First-principles data

Crystal, Space group, Case, Theory, Remark, Result
Mn2HfTeO8, Cmmm, -, HSE12s, -, largest spin moment on one atom 3.585 μB
SrAuGa6, P4/mmm, -, LDA, -, energy of formation -0.4 eV per atom
Nb2NiLaO7I, P4/mmm, -, r2SCAN, -, density of states within about 0.4 eV of the Fermi level 0.130 states/eV per atom
PtNiTa, C2/m, -, r2SCAN, -, volume 15 Å³ per atom
ordered CdSnP0.5Sb1.5, C2, -2.4% (001) biaxial strain, PBEsol, -, "energy relative to the unstrained cell 8.652 meV/atom; mean in-plane stress, positive in tension -1.774 GPa"
FeNiAg2, P4mm, -, PBEsol, -, net moment 0.8 μB per atom
SrLi2Au2Al2, R-3m, -, PBEsol, -, energy of formation -0.4 eV per atom
HfZn2SiO6, R3, -, PBEsol, -, energy of formation -2.4 eV per atom
Fe2MnCrZr2, Cmcm, -, r2SCAN, doubtful, net moment 0.6 μB per atom
Ru4Ti3Mg, R-3m, -, SevenNet-0 (machine-learned potential), -, energy of formation -0.6 eV per atom
SrCF, C2/m, -, HSE06, -, energy of formation -2.1 eV per atom
FeGe2, I4/mcm, -, PBEsol+DMFT, -, largest lasting moment of a d shell in the paramagnet 0.799 μB; largest instantaneous moment of a d shell 1.832 μB; mass enhancement of the quasiparticles 2.279
ordered Sc4CNSe1.5S0.5, C2/m, -1.5% (001) biaxial strain, SevenNet-l3i5 (machine-learned potential), -, "energy relative to the unstrained cell 4.972 meV/atom; mean in-plane stress, positive in tension -3.430 GPa"
RuZrSi, P-62m, -, vdW-DF-C09, -, density of states within about 0.2 eV of the Fermi level 0.456 states/eV per atom
FePdCu2, I-4m2, spins up-up-down, PBEsol, -, net moment 0.3 μB per atom
PdF2-type NiF2, Pa-3, parallel spins, PBEsol+U, -, net moment 0.7 μB per atom